Calculated properties

- interstitial Sb atom in OSG (SiCOH) with two methyl groups per three Si atoms, charge +2, mean over cells' lowest sites: r2SCAN meta-GGA (remark: this method missed its lab check; the glass is a bond-switching model) d_NN of Sb 2.21 Å
- interstitial Sb in amorphous Si2N2O, charge +1, mean over cells' lowest sites: r2SCAN meta-GGA (remark: this method missed its lab check; a learned potential made the glass; the guest binds to a flaw of the glass in some cells) d_NN of Sb 2.00 Å